r2SCAN run on Ir₄SiP (P4/mmm, No. 123) finished: reflectivity for light of wavelength 450 nm = 40 %, reflectivity for light of wavelength 550 nm = 41 %, reflectivity for light of wavelength 633 nm = 72 %, reflectivity for light of wavelength 650 nm = 78 %
r2SCAN run on Lu2Nb2O7 (Fd-3m) finished: reflectivity for light of wavelength 450 nm = 15 %, reflectivity for light of wavelength 550 nm = 16 %, reflectivity for light of wavelength 633 nm = 18 %, reflectivity for light of wavelength 650 nm = 18 %
r2SCAN run on Y₇In₃N₂ (Cmmm, No. 65) finished: reflectivity for light of wavelength 450 nm = 51 %, reflectivity for light of wavelength 550 nm = 49 %, reflectivity for light of wavelength 633 nm = 52 %, reflectivity for light of wavelength 650 nm = 52 %
r2SCAN run on BaNi₃Si₂ (P6₃/mmc, No. 194) finished: reflectivity for light of wavelength 450 nm = 39 %, reflectivity for light of wavelength 550 nm = 47 %, reflectivity for light of wavelength 633 nm = 53 %, reflectivity for light of wavelength 650 nm = 54 %
r2SCAN run on Ti₂RhPt₆ (C2/m, No. 12) finished: reflectivity for light of wavelength 450 nm = 64 %, reflectivity for light of wavelength 550 nm = 63 %, reflectivity for light of wavelength 633 nm = 61 %, reflectivity for light of wavelength 650 nm = 62 %
r2SCAN run on ScPt₂In₇ (I4/mmm, No. 139) finished: reflectivity for light of wavelength 450 nm = 65 %, reflectivity for light of wavelength 550 nm = 63 %, reflectivity for light of wavelength 633 nm = 59 %, reflectivity for light of wavelength 650 nm = 59 %
r2SCAN run on La₂SbS₅ (Pbam, No. 55) finished: reflectivity for light of wavelength 450 nm = 32 %, reflectivity for light of wavelength 550 nm = 32 %, reflectivity for light of wavelength 633 nm = 31 %, reflectivity for light of wavelength 650 nm = 31 %
r2SCAN run on Y₂ScCuAl₃Ge₂ (Amm2, No. 38) finished: reflectivity for light of wavelength 450 nm = 53 %, reflectivity for light of wavelength 550 nm = 52 %, reflectivity for light of wavelength 633 nm = 56 %, reflectivity for light of wavelength 650 nm = 57 %
r2SCAN run on Zr₂Ni₉Ge (P4/mmm, No. 123) finished: reflectivity for light of wavelength 450 nm = 55 %, reflectivity for light of wavelength 550 nm = 57 %, reflectivity for light of wavelength 633 nm = 66 %, reflectivity for light of wavelength 650 nm = 66 %
r2SCAN run on Ta₅Mn₄Ru (P4/mmm, No. 123) finished: reflectivity for light of wavelength 450 nm = 58 %, reflectivity for light of wavelength 550 nm = 58 %, reflectivity for light of wavelength 633 nm = 57 %, reflectivity for light of wavelength 650 nm = 57 %
r2SCAN run on YZn₂ (Imma, No. 74) finished: reflectivity for light of wavelength 450 nm = 42 %, reflectivity for light of wavelength 550 nm = 52 %, reflectivity for light of wavelength 633 nm = 56 %, reflectivity for light of wavelength 650 nm = 57 %
r2SCAN run on Mn2GaAl (P4/mmm) finished: reflectivity for light of wavelength 450 nm = 45 %, reflectivity for light of wavelength 550 nm = 46 %, reflectivity for light of wavelength 633 nm = 50 %, reflectivity for light of wavelength 650 nm = 51 %